DFT results

Task: estimate the r2SCAN meta-GGA result for C5Si4Ti (Imm2, No. 44).
Answer: me* 0.39 mₑ

Q: What does HSE03 give for AsRhTe (Pmn21, No. 31)?
A: The theoretical Eg is 0.00 eV.

Q: What does DFT-LDA give for B2O4SSeY2 (Cm, No. 8) (remark: doubtful: it includes the strain energy of another functional's geometry)?
A: The energy relative to the composition-weighted average of YBO2Se and YBO2S in their Cmc21 forms is 5.552 meV atom⁻¹.

Q: What does DFT-LDA give for CdLi2SSe2SiTe (Cm, No. 8) (+2.4% biaxial strain in the (001) plane, other dimensions held)?
A: The theoretical Eg is 1.21 eV.

Q: What does rev-vdW-DF2 give for Ge2Si2WZr (P4mm, No. 99)?
A: The electronic DOS in a window of about ±0.2 eV centered on the Fermi energy is 0.296 states/eV per atom.

Q: What does HISS give for Ti4V4C3N (I4mm)?
A: The volume is 11.1 A^3/atom.

Q: What does DFT (PBEsol) give for As4Ba3Cu2Mg2 (P-3m1, No. 164)?
A: The VRH shear modulus G is 36.47 GPa, the Hill Young's modulus EH is 89.44 GPa, the C11 is 106.6 GPa, the C12 is 33.11 GPa and the C13 is 30.24 GPa.

Q: What does HSE06 hybrid DFT give for Cl6IrNaRb2 (I4/m, No. 87)?
A: The C33 is 33.44 GPa, the C44 is 4.50 GPa, the Poisson's ratio (Voigt–Reuss–Hill average) is 0.348, the polycrystalline longitudinal elastic wave velocity vl is 2.958 km s⁻¹, the shear sound speed (polycrystalline) is 1.427 km s⁻¹ and the Debye characteristic temperature from elastic data is 159.7 K.